Computed values

When hexagonal MoP (No. 187) (WC structure, sheared on the (10-10) plane in the [-12-10] direction, all other stresses zero) is calculated with r²SCAN, the Mo-P bond length (most elongated bond of this type) under a shear strain of 0% is 2.453 angstrom, the Mo-P bond length (most elongated bond of this type) under a shear strain of 1.4% is 2.458 angstrom, the Mo-P bond length (most elongated bond of this type) under a shear strain of 3.5% is 2.464 angstrom, the Mo-P bond length (most elongated bond of this type) under a shear strain of 7% is 2.475 angstrom, the Mo-P bond length (most elongated bond of this type) under a shear strain of 10.5% is 2.486 angstrom and the Mo-P bond length (most elongated bond of this type) under a shear strain of 14% is 2.497 angstrom.